Within PET-OMat-S (machine-learned potential), FeCo$_{2}$Ni (P4/mmm, tetragonal) (fixed WCo$_{2}$Ni cell) is found to have a single-crystal elastic constant C44 of 111.1 GPa, a polycrystalline Poisson's ratio ν (Hill average) of 0.326, a polycrystalline P-wave velocity of 5.332 km/s, a polycrystalline shear wave velocity of 2.707 km/s and a Θ$_{D}$ (elastic) of 397.9 K.

Within DFT (PBEsol), RuCo$_{6}$Ag$_{3}$ (P3m1, trigonal) (uniaxial [1$\bar{1}$00] strain of +2.4%) is found to have a ⟨ε$_{⊥}$⟩ of -0.707 %.

AlB2-type TaB$_{2}$ (P6/mmm, hexagonal) (uniaxial [0001] strain of -0.5%) was studied in DFT (PBEsol), where its near-Fermi-level density of states (DOS, window half-width ≈ 0.2 eV) equals 0.321 states/eV per atom, its average Fermi velocity equals 8.969 10⁵ m/s, its strain-induced change in total energy equals 0.289 meV/atom and its σ$_{uniaxial}$ (tensile > 0) equals -1.802 GPa.

CdN3 (P21/c) was studied in vdW-DF-cx, where its mean atomic volume equals 14.8 Å^3/atom.